crystal	system	theory	remark	energy of the parent bulk crystal relative to the bulk monoclinic (P21/c) phase [meV per cation]
freestanding (112)-oriented tetragonal Hf0.5Zr0.5O2 (P42/nmc) thin film with a thickness of 8 cation layers	indexed on a 3.6 × 3.6 × 5.2 Å cell, Hf and Zr in alternate planes, with 1 × (3 O replaced by 2 N) on each face per 37 Å² cell	HSE06 on r²SCAN+rVV10 geometries	not checked against measurements	124.8
freestanding ZrO2 membrane with (010) faces and 6 cation layers, derived from the polar oIII polymorph (Pca2_1)	polar c axis, 2 O replaced with F (2 F per O) on each face of a 27 Å² surface cell	r²SCAN on r²SCAN+rVV10 geometries	not checked against measurements	50.0